Simulation summary

| Formula | Symmetry | Case | Method | Remark | Result |
|---|---|---|---|---|---|
| tetragonal CaPdAl6 intermetallic | P4/mmm | -1.6% isotropic strain within the (001) plane | MACE-MPA-0 (machine-learned potential) | - | E_strain 3.147 meV per atom; mean in-plane stress (negative in compression) -1.631 GPa |
| monoclinic Ag2Cu3Al2 intermetallic | C2/m | - | r2SCAN meta-GGA | - | lattice parameter a 9.244 angstrom; length of lattice vector b 2.965 angstrom; length of lattice vector c 7.141 angstrom; theoretical density 7.823 g/cm^3; average nearest-neighbour interatomic distance 2.546 angstrom; angle β between the conventional lattice vectors a and c 93.28 ° |
| MgS2O6 | R3 | - | r2SCAN meta-GGA | doubtful: it includes the strain energy of another functional's geometry | E_form -1.6 eV atom⁻¹ |
| tetragonal AuInGeO4 | I-4 | at the lattice parameters of AgInGeO4 | r2SCAN meta-GGA | - | lowest zone-center optical phonon frequency (negative if imaginary) -79.05 cm^-1 |
| rhombohedral ZnGePAs | R3m | at 2 GPa | DFT-LDA | - | lowest zone-center optical phonon frequency (negative if imaginary) 64.41 cm^-1 |
| orthorhombic LaYCu2Ga6 intermetallic | Amm2 | - | r2SCAN+SOC | - | atomic volume 18 Å³/atom |
| HfAuZnIn | F-43m | - | SCAN+rVV10 | - | mean density of states in a window of roughly ±0.2 eV centred on E_F 0.286 states/eV per atom |
| MgSn5 | P-62m | +2.25% uniaxial strain along [0001] | DFT-LDA | - | atomic volume 25 Å³/atom |
| trigonal magnesium cadmium zinc oxide MgCdZnO3 | P3m1 | under uniaxial strain of +1.5% in the [1-100] direction | r2SCAN-L | - | E_strain 0.821 meV per atom; uniaxial stress (+ tensile, − compressive) 1.375 GPa |
| hexagonal CaAg2Ga3 intermetallic | P6/mmm | at the lattice parameters of CaCu2Ga3 | DFT-LDA | - | mean density of states in a window of roughly ±0.2 eV centred on E_F 0.224 states/eV per atom |
| orthorhombic YAgSSe | Cmm2 | - | GW (G0W0 from PBEsol) | - | theoretical minimum direct band gap 1.705 eV |
| trigonal In4Ga2P5As | P3m1 | - | r2SCAN meta-GGA | - | theoretical minimum direct band gap 0.523 eV |
| trigonal Hf3Zr2S6Se4 | P3m1 | at 1 GPa | r2SCAN+D3(BJ) | - | lowest zone-center optical phonon frequency (negative if imaginary) 15.26 cm^-1 |
| trigonal Ti2Ge3C5 | P3m1 | - | PET-MAD-S 1.6 (machine-learned potential) | - | lowest zone-center optical phonon frequency (negative if imaginary) 85.81 cm^-1; average κ_L at 300 K 93.30 W m-1 K-1; κ_lat ⊥ c at 300 K 114.8 W m-1 K-1; lattice thermal conductivity parallel to c (300 K) 50.27 W m-1 K-1; orientation-averaged phonon thermal conductivity at 300 K for isotopically pure material 158.6 W m-1 K-1 |
| monoclinic potassium bismuth oxide KBiO2 | C2/c | - | r2SCAN meta-GGA | - | shortest Bi–neighbor distance in the first coordination shell 2.086 angstrom; distance from bismuth to the furthest atom in its first coordination sphere 2.340 angstrom |
| hexagonal Mo2Si2C | P63/mmc | - | DFT (PBEsol) | - | atomic volume 14 Å³/atom |